First-principles data

Compound & Symmetry & System & Functional & Surface energy σ [J/m^2] \\
\hline
TiGa$_2$O$_5$ & Cmcm & (001)-oriented surface & r2SCAN meta-GGA & 1.09 \\